DFT results

[r²SCAN molecular dynamics] (100)-oriented Si slab with a 2×1 reconstruction and every dimer atom singly terminated by Cl, recoil ejection of Cl from the surface, kick 25° from the outward normal at a random open azimuth to the Cl atom, which has 1 Cl-Si bond to the surface and is outermost, 1.18 nm² cell at 0 K, one trajectory after a recoil of 5.119 eV: Cl rise (t = 12.07 fs) = 0.54 Å, Cl rise (t = 25.04 fs) = 1.02 Å, Cl rise (t = 44.82 fs) = 1.57 Å, Cl rise (t = 67.36 fs) = 2.04 Å, Cl rise (t = 95.19 fs) = 2.52 Å